Simulation summary

CuO in I41/a by DFT (r2SCAN) → density ρ 6.588 g/cm³, average distance from each atom to its closest neighbor 1.870 angstrom, lattice parameter along the a axis 6.041 angstrom, c-axis lattice parameter 8.791 angstrom, average Cu-site bond length (first coordination sphere) 1.891 angstrom; vs experiment: CuO (tenorite, C2/c): density = 6450 kg/m³, or 6.45 g/cm³
AsGa$_{2}$InNSb in P1, No. 1 by DFT (r2SCAN) → density ρ 5.990 g/cm³, average distance from each atom to its closest neighbor 2.201 angstrom, lattice parameter along the a axis 6.778 angstrom, cell parameter along the b axis 6.785 angstrom, c-axis lattice parameter 6.820 angstrom, average nearest-neighbor distance around As (CN = 4) 2.552 angstrom
Sr2CuO2Cl in R-3m by DFT (r2SCAN) → density ρ 3.964 g/cm³, average distance from each atom to its closest neighbor 2.230 angstrom, lattice parameter along the a axis 4.018 angstrom, c-axis lattice parameter 27.53 angstrom, mean distance d$_{avg}$ of the 6 nearest atoms from the Cl site 3.146 angstrom
In4AsP3 in Pm-3m, -2% uniaxial strain along [110] by DFT (r2SCAN) → density ρ 6.155 g/cm³, average distance from each atom to its closest neighbor 2.759 angstrom, shortest In nearest-neighbour distance 2.759 angstrom, longest In–X distance (X = first-shell neighbor) 2.779 angstrom, average Poisson strain 0.622 %
ordered Mg$_{0.25}$Cd$_{0.5}$Zn$_{0.25}$S$_{0.25}$Se$_{0.75}$ in Pm, No. 6 by hybrid DFT (HSE06) → density ρ 4.674 g/cm³, average distance from each atom to its closest neighbor 2.520 angstrom, lattice parameter along the a axis 7.252 angstrom, cell parameter along the b axis 4.168 angstrom, c-axis lattice parameter 7.267 angstrom, conventional unit-cell parameter β 109.3 °
SiTe$_{2}$ in I$\bar{4}$2d, No. 122 by DFT (r2SCAN) → density ρ 4.534 g/cm³, average distance from each atom to its closest neighbor 2.529 angstrom, lattice parameter along the a axis 6.474 angstrom, c-axis lattice parameter 9.903 angstrom, average nearest-neighbor distance around Te (CN = 2) 2.529 angstrom; vs experiment: SiTe2 (phase not stated): density = 4.39 g/cm³
Ga$_{2}$InN$_{6}$Sc$_{2}$Y in Cm, No. 8 by DFT (r2SCAN) → density ρ 5.742 g/cm³, average distance from each atom to its closest neighbor 2.013 angstrom, lattice parameter along the a axis 11.44 angstrom, cell parameter along the b axis 3.310 angstrom, c-axis lattice parameter 8.535 angstrom, conventional unit-cell parameter β 112.3 °
CaTe$_{2}$Zn in P$\bar{3}$1m, No. 162 by DFT (r2SCAN) → density ρ 5.251 g/cm³, average distance from each atom to its closest neighbor 3.018 angstrom, lattice parameter along the a axis 7.468 angstrom, c-axis lattice parameter 7.084 angstrom, average nearest-neighbor distance around Ca (CN = 6) 3.075 angstrom, average nearest-neighbor distance around Zn (CN = 6) 3.037 angstrom
Hf3TaO in Pm-3m, +1.5% uniaxial strain along [110] by DFT (r2SCAN) → density ρ 13.84 g/cm³, average distance from each atom to its closest neighbor 2.401 angstrom, shortest Hf nearest-neighbour distance 2.200 angstrom, longest Hf–X distance (X = first-shell neighbor) 2.235 angstrom, average Poisson strain -0.402 %
Hf$_{2}$LuNbO$_{8}$ in I$\bar{4}$, No. 82 by hybrid DFT (HSE06) → density ρ 9.135 g/cm³, average distance from each atom to its closest neighbor 1.988 angstrom, lattice parameter along the a axis 5.113 angstrom, c-axis lattice parameter 10.47 angstrom, mean distance d$_{avg}$ of the 4 nearest atoms from the Lu site 2.230 angstrom
ordered NbRhSb$_{0.25}$P$_{0.75}$ in P$\bar{4}$3m, No. 215 by DFT (r2SCAN) → density ρ 7.936 g/cm³, average distance from each atom to its closest neighbor 2.521 angstrom, lattice parameter along the a axis 5.933 angstrom, mean distance d$_{avg}$ of the 4 nearest atoms from the P site 2.523 angstrom
B$_{2}$In$_{3}$NP$_{4}$ in R3m, No. 160 by DFT (r2SCAN) → density ρ 4.720 g/cm³, average distance from each atom to its closest neighbor 2.106 angstrom, lattice parameter along the a axis 3.636 angstrom, c-axis lattice parameter 46.46 angstrom, average In-site bond length (first coordination sphere) 2.325 angstrom
ordered Ba$_{0.5}$Sr$_{0.5}$NiSi in P4mm, No. 99 by DFT-PBEsol → density ρ 4.572 g/cm³, average distance from each atom to its closest neighbor 2.593 angstrom, lattice parameter along the a axis 3.979 angstrom, c-axis lattice parameter 9.142 angstrom, mean distance d$_{avg}$ of the 9 nearest atoms from the Sr site 3.269 angstrom
Hf$_{2}$PdRu in P4/mmm, No. 123 by DFT-PBEsol → density ρ 13.68 g/cm³, average distance from each atom to its closest neighbor 2.797 angstrom, lattice parameter along the a axis 3.202 angstrom, c-axis lattice parameter 6.682 angstrom, mean distance d$_{avg}$ of the 8 nearest atoms from the Pd site 2.848 angstrom
NiZrO3 in R-3 by hybrid DFT (HSE06) → density ρ 5.774 g/cm³, average distance from each atom to its closest neighbor 2.037 angstrom, lattice parameter along the a axis 5.317 angstrom, c-axis lattice parameter 13.95 angstrom, average nearest-neighbor distance around Zr (CN = 6) 2.108 angstrom
Ru$_{2}$Si$_{2}$Sr in I4/mmm, No. 139 by DFT (r2SCAN) → density ρ 6.264 g/cm³, average distance from each atom to its closest neighbor 2.551 angstrom, lattice parameter along the a axis 4.245 angstrom, c-axis lattice parameter 10.18 angstrom, mean distance d$_{avg}$ of the 4 nearest atoms from the Ru site 2.360 angstrom